Simulation summary

| crystal | system | functional | remark | result |
|---|---|---|---|---|
| hydroxylated bixbyite In2O3(111), with 3.4 bridging OH per nm² | O atom (in HOZn; bonded to H and Zn; accepting an H bond from O) of the adsorbed product of the step O-ZnEt* + H2O → O-Zn(OH)* + C2H6 (earlier: ZnEt2 binds at O-H and loses Et as C2H6), coverage 0.56 per nm² | r2SCAN ΔSCF on r2SCAN+rVV10 geometries | its lab check passed, but had no case like this; the product may have lower forms | O 1s binding energy (referenced to the vacuum level of the adsorbate-free surface, calibrated to one measured line) 536.17 eV; O 1s binding energy shift relative to the substrate peak 2.30 eV; O 1s initial-state shift vs. the substrate line 0.52 eV; O 1s final-state shift vs. the substrate line 1.78 eV |
| sinoite (disilicon dinitride oxide) | fluorine-phosphorus pair (F_O–P_Si), charge -1, spin 1/2, about C1 symmetry, nucleus: O with 2 Si at 1.59 to 1.62 Å, 2.84 Å from the atom with the most spin | HSE | this charge is never the stable one | Np↑ − Np↓ in the atom's PAW sphere 0.027 electrons |
| amorphous gallium-zinc oxide (1:2 Ga:Zn) | Ga atom (bonded to 4 O at 1.80 to 1.88 Å), quenched sample no. 6, free of defects | HSE06 on r2SCAN geometries | such values missed their lab check; a learned potential made the glass; the sign means little, as η is near 1 | quadrupole interaction constant C_Q of the ⁷¹Ga nucleus -12.5 MHz |
| out-diffusion of hydrogen at the (10-11) face of ruthenium | subsurface (up to 2.15 Å deep) → surface, most stable site of each, for the weakest-bound H at 15.1 atoms/nm² (10/cell), others still adsorbed | r2SCAN+rVV10 on rescaled rev-vdW-DF2 geometries | not checked against measurements; the saddle leads to a state with another adatom moved | overall electronic energy barrier (w/o ZPVE) 0.46 eV |